First-principles data

Within DFT (r2SCAN), dysprosium iron silicide (DyFeSi) (space group P4/nmm, no. 129) is found to have an energy of formation of -0.56 eV per atom.

Within r²SCAN+D4, beta-hafnium nitride iodide is found to have an energy of formation of -1.64 eV per atom.

Within DFT (r2SCAN), hexagonal K₂ThH₆ (space group P-62m) is found to have an energy of formation of -0.43 eV per atom.

Within DFT (r2SCAN), CaLu2Cu3Si3 (space group P-6m2) is found to have an energy of formation of -0.61 eV per atom.

the Sr-Pd-Ga compound SrPdGa$_3$ (space group Cmcm, no. 63) was studied in DFT (r2SCAN), where its energy of formation equals -0.66 eV per atom.

ordered K$_{0.5}$Na$_{0.5}$O (space group P6$_3$/mmc, no. 194) was studied in DFT (r2SCAN), where its energy of formation equals -1.18 eV per atom.

Within r²SCAN+rVV10, Ni3InN (space group Pm-3m) is found to have an energy of formation of -0.17 eV per atom.

Rb2Zn3O4 (space group Iba2) was studied in r²SCAN+rVV10, where its energy of formation equals -1.60 eV per atom.

orthorhombic AgNbSe₃ (space group Cmcm) was studied in r²SCAN+rVV10, where its energy of formation equals -0.65 eV per atom.

Within DFT (r2SCAN), lanthanum tin nitride (La$_3$SnN) (space group Pm$\bar{3}$m, no. 221) is found to have an energy of formation of -1.15 eV per atom.

TaSeS (space group P3m1, no. 156) was studied in r²SCAN+D4, where its energy of formation equals -1.08 eV per atom.

rubidium palladium fluoride (Rb$_2$PdF$_4$) (space group C2/m, no. 12) was studied in r²SCAN+rVV10, where its energy of formation equals -2.39 eV per atom.